We ran r²SCAN on tetragonal Ti$_{4}$NiGe$_{3}$ [I4/mcm] and found that its average volume per atom is 15 Å^3/atom.
We ran r²SCAN on tetragonal SrPt$_{2}$AlSn [P4/nmm] and found that its average volume per atom is 21 Å^3/atom.
When Ba9Ge3N2 [P-3m1] is calculated with r²SCAN, the average volume per atom is 34 Å^3/atom.
We ran r²SCAN on triclinic Ga$_{3}$Al$_{2}$ [P$\bar{1}$] and found that its average volume per atom is 17 Å^3/atom.
We ran r²SCAN on Nb3Mo [Fm-3m] and found that its average volume per atom is 17 Å^3/atom.
When orthorhombic YPu$_{3}$N$_{4}$ [Cmmm] is calculated with r²SCAN, the average volume per atom is 15 Å^3/atom.
We ran r2SCAN+rVV10 on monoclinic CsInUTe$_{3}$ [P2$_{1}$/m] and found that its average volume per atom is 39 Å^3/atom.
We ran r2SCAN+U+rVV10 on monoclinic KMn$_{5}$Cl$_{12}$ [P2$_{1}$/m] and found that its average volume per atom is 24 Å^3/atom.
We ran r²SCAN on Sc2Ga [P63/mmc] and found that its average volume per atom is 20 Å^3/atom.
When tetragonal Ta$_{3}$Ru$_{4}$Zn [P4/mmm] is calculated with r²SCAN, the average volume per atom is 15 Å^3/atom.
When tetragonal AgSb$_{2}$As [P4mm] is calculated with r²SCAN, the average volume per atom is 24 Å^3/atom.
We ran r²SCAN on Mg3Cu8Ag [P3m1] and found that its average volume per atom is 14 Å^3/atom.
We ran r²SCAN on tetragonal FrNbF$_{6}$ [P4$_{2}$/mcm] and found that its average volume per atom is 22 Å^3/atom.
We ran r2SCAN+rVV10 on monoclinic K$_{2}$NpSbSe$_{4}$ [P2/m] and found that its average volume per atom is 30 Å^3/atom.
When HgCd(SCN)4 [I-4] is calculated with r²SCAN, the average volume per atom is 20 Å^3/atom.
When monoclinic Y$_{3}$Ir$_{3}$Si [C2/m] is calculated with r²SCAN, the average volume per atom is 20 Å^3/atom.